With r2SCAN+rVV10, we obtain for H2O adsorbed on a full inhibitor layer of 1-hexyne (bound by BuCCH → C6H9* + ½ H2; 5.4 per nm²) on clean (110) facet of W (cell footprint 1.48 nm²) a change in the cell's dipole moment on adsorption (positive if its positive end points outward) of -0.13 e Å, a change in work function on adsorption of 0.16 eV, a zero-point correction to the adsorption energy of 0.06 eV and a harmonic entropy of adsorption (250 °C, 1 bar) of -122 J/(mol K).
Calculations on H2 adsorbed on amorphous MoO3 with 4.1 OH per nm² (a model of molybdenum's native oxide), carrying the product of O-H* + Ru(dmpd)2 → O-Ru(dmpd)* + Hdmpd (cell footprint 1.46 nm²) with r2SCAN+rVV10 (remark: one patch of a glass that a learned potential made; the precursor's own reaction is doubtful) yield a change in the cell's dipole moment on adsorption (positive if its positive end points outward) of 0.00 e Å, a zero-point correction to the adsorption energy of 0.08 eV and a harmonic entropy of adsorption (250 °C, 1 bar) of -86 J/(mol K).
With r2SCAN+rVV10, we obtain for tetraisopropoxohafnium adsorbed on uncovered cubic TaN(100) in a distorted form (cell footprint 1.54 nm²) (remark: the ideal slab's distortion is peculiar to this cell) a change in the cell's dipole moment on adsorption (positive if its positive end points outward) of 0.50 e Å, a change in work function on adsorption of -0.74 eV, a zero-point correction to the adsorption energy of 0.05 eV and a harmonic entropy of adsorption (250 °C, 1 bar) of -294 J/(mol K).
Calculations on H2 adsorbed on β-Si3N4(0001) with 6.0 OH and 6.0 NH per nm², carrying the product of O-H* + Ru(EtCp)(dmpd) → O-Ru(EtCp)* + Hdmpd (cell footprint 1.50 nm²) with r2SCAN+rVV10 (remark: includes a rearrangement of the surface; the reference surface relaxed to a lower form; the slab has a lower form) yield a change in the cell's dipole moment on adsorption (positive if its positive end points outward) of 0.31 e Å, a zero-point correction to the adsorption energy of 0.15 eV and a harmonic entropy of adsorption (250 °C, 1 bar) of -120 J/(mol K).